First-principles data

## FeCo₃B₂ (space group #42)
DFT (PBEsol) results
remark: doubtful: the cell and its end members may not have kept one structure
mixing energy relative to Fe₂B and Co₂B in the I4/mcm structure: 2.706 meV/atom